First-principles data

Compound  Symmetry  Case  Functional  Remark  Width-normalised Sharvin conductance G_Sh/W [G₀/nm]  Ballistic conductance per unit area [×10¹⁵ S/m²]  Ratio of ballistic conductance per cross-sectional area to that of the bulk  Conductivity ratio σ/σ_bulk assuming equal, constant relaxation times
cubic aluminium  Fm-3m  freestanding (111) thin film (t = 0.23 nm), 1 atom thick, at 300 K, current in the [1-21] direction  r2SCAN  not checked against measurements  6.61  2.22  1.56  1.42